MS1 predicts that Cs4TeHI [I4mm] (remark: doubtful: it includes the strain energy of another functional's geometry) has a formation energy from the elements of -1.03 eV per atom.